With detailed balance with unit sticking on RPBE//rev-vdW-DF2, we obtain for CH2CHCHCH2 on Mo(110) (remark: the same calculation in rev-vdW-DF2 missed its lab check on binding energies) a log10(k_d/s⁻¹) for desorption at 200 °C of 1.9, a log10(k_d/s⁻¹) for desorption at 300 °C of 4.8 and a log10(k_d/s⁻¹) for desorption at 400 °C of 6.8. Calculations on a freestanding [2-1-10]-oriented nanowire, 0.65 nm in diameter, of VSi2 in P6_222 (12-atom V4Si8 repeat unit, axial transport at 300 K) with r2SCAN meta-GGA (remark: not checked against measurements; partly reconstructed from the ideal cut; magnetic here, unlike the bulk, perhaps spuriously; functionals differ widely on its moments) yield a ballistic conductance at -0.2 eV relative to the Fermi level of 1.76 G₀, a ballistic conductance at -0.1 eV relative to the Fermi level of 1.59 G₀, a ballistic conductance at +0.1 eV relative to the Fermi level of 1.31 G₀ and a ballistic conductance at +0.2 eV relative to the Fermi level of 1.47 G₀. Calculations on an O atom (bonded to C, and to Hf of the surface; O-C 1.17 Å, O-surface Hf 2.49 Å; one of 2 alike) of intact adsorbed W(CO)6 on hydroxyl-covered monoclinic HfO2(-111) with OH densities of 2.3 nm⁻² (terminal) and 2.3 nm⁻² (bridging) (coverage = 0.76/nm2) with PBEsol ΔSCF on r2SCAN+rVV10 geometries (remark: its lab check passed, but had no case like this; a bond of the surface opens) yield a binding energy E_b of the oxygen 1s level with respect to the vacuum level of the surface without adsorbates (calibrated to one measured line) of 538.12 eV and an O 1s BE shift from the substrate signal of 2.77 eV. With rev-vdW-DF2//r2SCAN+rVV10, we obtain for the reaction O-[C4H12NSi]* + Hf(NMe2)4 → O-Hf(NMe2)3* + [C4H12NSi]NMe2 (Hf(NMe2)4 = tetrakis(dimethylamido)hafnium) at a full inhibitor layer of bis(dimethylamino)dimethylsilane (bound by SiMe2(NMe2)2 + H* → SiC4H12N* + C2H7N; 3.1 per nm²), less one molecule per cell, on amorphous Ta2O5 with 4.7 OH per nm² (1.27 nm² cell) (remark: not checked against measurements; one patch of a glass that a learned potential made; other bonds change too; the slab has a lower form) an adsorbed-product state energy with respect to the isolated reactants of 0.44 eV and an E(separated products) − E(separated reactants) of -0.39 eV. With optB88-vdW//rev-vdW-DF2, we obtain for Cu4O3 in Fddd (remark: not checked against measurements; open d shells are described poorly without a U) an enthalpy of formation of -0.65 eV atom⁻¹. With r2SCAN+rVV10 on rescaled r2SCAN geometries, we obtain for the bound O–vacancy pair, with the vacancy on the Ti site, in TiB2 in P6/mmm (O coordinated by 2 B, vacancy formation energy included, O referenced to O2 gas and removed Ti to elemental Ti) (remark: not checked against measurements) a solution energy E_sol excluding zero-point energy of 5.65 eV and an E_sol incl. r2SCAN ZPE of 5.70 eV. With r2SCAN+rVV10, we obtain for F-exchanged Si(111):H (one H per top Si atom) with 0.9 H per nm² converted to F (in-plane supercell area: 1.15 nm2) a n_bb,broken per simulation cell of 0.0. Calculations on CO on Rh(111) with 4.0 preadsorbed CHC per nm² (periodic surface cell of 1.01 square nanometres) with rev-vdW-DF2 (remark: the surface itself rearranges) yield a net charge of the adsorbed species by Bader analysis of -0.36 e, a work function change upon adsorption, ΔΦ of 0.38 eV and an ω_max of the adsorbate (harmonic) of 1725 cm-1. Calculations on gaseous TaClF4 with ωB97X-D3(BJ) yield a permanent dipole moment of 0.63 D. Calculations on Be-substituted wurtzite ZnO (25% cation-site substitution) ((0001) film, -2% biaxial strain, one Zn36Be12O48 SQS) with r2SCAN meta-GGA (remark: not checked against measurements; linear only in small strains) yield a c-axis longitudinal speed of sound under open-circuit conditions of 7.06 km s⁻¹. With r2SCAN meta-GGA, we obtain for an In atom (with a share of the trapped electrons; neighbours O at 2.12, 2.15 and 2.16 Å; nearest metal In at 2.87 Å; 1.53 Å from the defect) at an O vacancy (charge 0; the missing O was bonded to 3 In; nearest metals In at 1.5 Å, In at 1.9 Å, In at 2.6 Å, In at 3.0 Å and In at 3.5 Å) in non-crystalline In–Ga–Zn oxide with [In]:[Ga]:[Zn] = 10:1:1 (remark: not checked against measurements; a learned potential made the glass; with the core hole its sign may differ) an In 1s binding energy shift without final-state effects, relative to the In average in the defect-free film of 0.74 eV and an initial-state In 1s core-level binding energy shift relative to the same atom in the defect-free structure of 0.49 eV. With r2SCAN+rVV10, we obtain for H-adsorbed Ir(111) (θ = 1.3 H/nm², initially adsorbate-free surface) (in-plane supercell area: 0.76 nm2) a ⟨q_Bader⟩ before modification, surface Ir sites taking up 1 added H of -0.07 e, a Q_Bader (mean, after modification) of surface Ir bonded to 1 added H of -0.01 e, a mean d(Ir–Ir) of intact back bonds, pre-modification, surface Ir receiving 1 added H of 2.699 angstrom and a post-modification average Ir–Ir back-bond distance (unbroken bonds) at surface Ir sites with 1 added H of 2.728 angstrom.